Calculated properties

| Compound | Symmetry | System | observed | Method | Remark | Result |
|---|---|---|---|---|---|---|
| one Na interstitial in organosilicate glass (SiCOH) with one CH3 per Si | - | EF at midgap | - | r2SCAN+rVV10 on r2SCAN geometries | not checked against measurements; the glass is a bond-switching model | thermodynamically stable charge state 1 e |
| zinc-blende BP | F-43m | Cr on B's site, neutral, 3 unpaired electrons | - | r2SCAN + T-matrix and Boltzmann transport | this method missed its lab check; leaves out scattering by the defect's spin or reorientation; rough, as its electronic state depends on the k-points | defect concentration for a 10% reduction in lattice thermal conductivity at 300 K 9.2e+17 cm⁻³; defect concentration for a 50% reduction in lattice thermal conductivity at 300 K 1.5e+19 cm⁻³ |
| self-adatom on the (111) surface of face-centered cubic iridium | - | unreconstructed | - | DFT (PBEsol) | not checked against measurements | E_f (relative to bulk) 2.05 eV |
| aqueous cleavage of the Si-O bond of Si(CH2Cl)(OH)2-OSiH3 (a cluster model of a low-k film or a silane's monolayer) by HF with H3O⁺ | - | 3 extra explicit H2O, [preassociated etchant] = 1 M, associative mechanism | - | ωB97M-V/SMD//B3LYP-D4 | this method missed its lab check | G(product complex) − G(separated reactants) at 25 °C 12.2 kJ mol⁻¹ |
| BaCd | Pm-3m | - | a = 4.215 Å (bcc) | DFT (PBEsol) | - | unit-cell parameter a 4.149 Å |
| Si at the Σ11 (113)[1-10] symmetric tilt grain boundary in bcc Mo | - | one solute atom per 0.99 nm² | - | DFT (PBEsol) | only its sign in r2SCAN was checked against measurements | Rice-Wang embrittlement energy per solute atom, signed negative for embrittlers and positive for cohesion enhancers, solute at its lowest-energy site on either fracture surface -0.26 eV |
| unsupported 8-cation-layer (110) slab cleaved from ferroelectric o-HfO2 (Pca21) | - | peroxide-type oxygen adsorption on both sides, 1 O per side per 36 Å² cell, polar c-axis | - | r2SCAN+rVV10 | not checked against measurements | γ_surf (mean of both faces, relative to the crystal and free O2 at 0 K) 2.06 J m-2; relative energy ΔE taking the bulk m-phase (P21/c) and isolated O2 at 0 K as zero 631.5 meV per cation; E(parent bulk) − E(monoclinic P21/c bulk) 44.8 meV per cation; reaction energy per O added to the bare film as a peroxide from O2 (negative if favourable) -0.028 eV; absolute difference in E_vac between the top and bottom surfaces 1.83 eV; ionisation energy change ΔIE from the bare film (bulk band-edge reference, two-face average) 1.40 eV |
| Pt–H bond in gas-phase PtH | - | - | - | B2GP-PLYP-D3(BJ)//ωB97X-D3(BJ) | not checked against measurements; a ground state's spin is unsure | BDE at 0 K 3.37 eV |
| amorphous Al2O3 with 7.2 OH per nm² | - | reaction tBuCOOH → O2CtBu* + H* (by O-H scission; tBuCOOH = pivalic acid), 1.11 nm² cell | - | rev-vdW-DF2//r2SCAN+rVV10 | r2SCAN+rVV10 missed its lab check on barriers; one patch of a glass that a learned potential made; the slab has a lower form | transition-state energy referenced to the reactants at infinite separation -1.11 eV |
| hydrogen-free silicon oxycarbide glass with 9 atomic percent carbon (simulated as Si42C10O64) | - | reaction Si-O + NH3 → Si-NH2 + H-O of one molecule with one Si-O bond, single typical site: bond length 1.61 Å, Si under attack with 4 O neighbors, departing O with 2 Si neighbors and a bond angle of 129° | - | transition-state theory on r2SCAN+rVV10 | not checked against measurements; the glass is a bond-switching model; the attacked bond doesn't fully break; no tunnelling or back reaction | log10 of the attempt frequency in s⁻¹ at 25 °C, including the zero-point energy factor 11.8; base-10 logarithm of the unimolecular rate constant in s⁻¹ for reaction of the pre-reactive complex at 400 °C -4.9; decadic logarithm of the rate in s⁻¹, normalised per bond, with the dissolved molecules in equilibrium with 1 bar of gas at 400 °C -7.7; log10 of the attempt frequency in s⁻¹ at 400 °C, including the zero-point energy factor 11.0; base-10 logarithm of the unimolecular rate constant in s⁻¹ for reaction of the pre-reactive complex at 900 °C 1.6; decadic logarithm of the rate in s⁻¹, normalised per bond, with the dissolved molecules in equilibrium with 1 bar of gas at 900 °C -2.2 |
| the aqueous cleavage of the Al-O bond of [Al(OH)3-OSi(OH)3]⁻ (a cluster model of a silicate of Al) by HF | - | 3 further explicit waters, etchant at 1 mol/L, a path on which the metal first binds the new group | - | ωB97M-V/SMD//B3LYP-D4 | this method missed its lab check; includes the metal's uptake of water; the metal may hold too few waters; forms with a further bridge, which can be much lower, were left out | G(reactant complex) − G(separated reactants) at 25 °C -4.3 kJ mol⁻¹; relative Gibbs energy of TS1 (Al-F formation, 25 °C, separated reactants taken as zero) 27.6 kJ mol⁻¹; ΔG(INT1) at 25 °C relative to separated reactants (scissile bond intact, incoming non-water ligand coordinated to the metal) -40.4 kJ mol⁻¹; free energy at 25 °C of the second activated complex (2 hydrogen transfers) relative to the sum of the individual reactant free energies 27.2 kJ mol⁻¹; G(INT2) − G(separated reactants) at 25 °C (bond intact, new non-aqua ligand on the metal) 2.9 kJ mol⁻¹; G(product complex) − G(separated reactants) at 25 °C -17.4 kJ mol⁻¹ |
| HF adsorption on hydroxylated hexagonal La2O3(0001), OH coverage 10.0 nm⁻² | - | intact molecule, surface coverage 0.83 nm^-2 | - | RPA+rSE@PBEsol//r2SCAN+rVV10 | not checked against measurements; one of several forms of this termination; the surface is metastable, as it has a lower form; at best metastable, as a reacted form is lower in r2SCAN+rVV10 | E_ads (negative for stable adsorption) -0.98 eV |
| amorphous SiO2 with a surface Si-CH3 density of 4.1 nm⁻² | - | etch step (*O)3Si(CH3) + HF(g) → (*O)3SiF + CH4(g) (HF replacing CH3), reaction site: Si, initial bonds to O: 1.61, 1.64 and 1.66 Å, to C: 1.84 Å, bond broken: 1.84 Å, cell area: 1.45 nm² | - | HSE06-D3(BJ)//r2SCAN+rVV10 | may include the release of crowding strain; one patch of a glass that a learned potential made; one site of one small amorphous model | calculated HOMO–LUMO gap of the thin slab after the step (including surface states, any gaseous product removed) 6.85 eV; E_HOMO − E_vac of the slab (after the step, any gaseous product desorbed) -8.07 eV; lowest unoccupied eigenvalue of the reacted slab, referenced to the vacuum level, with no gas-phase products present -1.22 eV |
| Re + Pb system (two neutral atoms in free space) | - | lowest state identified, spin-unrestricted SCF | - | scalar-relativistic r2SCAN | - | net unpaired electron count at an internuclear distance of 2 Å 3 |
| gaseous YEtCl2 | - | name: dichloro(ethyl)yttrium | - | binary-encounter-Bethe (BEB) theory on Hartree-Fock orbitals with an ωB97M-V threshold | not checked against measurements; Hartree-Fock's electronic state may differ from DFT's | total electron impact ionisation cross-section at 10 eV 0.171 Å²; total electron impact ionisation cross-section at 12 eV 0.530 Å²; total electron impact ionisation cross-section at 15 eV 2.59 Å²; total electron impact ionisation cross-section at 20 eV 6.42 Å²; total electron impact ionisation cross-section at 30 eV 11.3 Å²; total electron impact ionisation cross-section at 50 eV 15.2 Å² |
| bare copper(111) versus amorphous HfO2, OH coverage 6.7 nm⁻² | - | initial uptake of (cyclopentadienyl)tris(dimethylamido)hafnium after the inhibitor 1,3-dimethylimidazol-2-ylidene (100 Pa; a full layer wherever it stays), partial pressure of the precursor: 10 Pa | - | transition-state theory on rev-vdW-DF2//r2SCAN+rVV10 (no better than guessing on published processes) | this method missed its lab check on sticking probabilities; first steps on ideal surfaces, not a film's selectivity; one patch of a glass that a learned potential made; the limits are for a further step that takes 1 s or no time; this approach missed its lab check on selectivity; uptake on Cu(111) is rough | lower limit of log_10[R_uptake(Cu(111))/R_uptake(HfO2)] at 150 °C -21.0; orders of magnitude by which uptake on Cu(111) is faster than on HfO2 at 150 °C, upper limit -17.2 |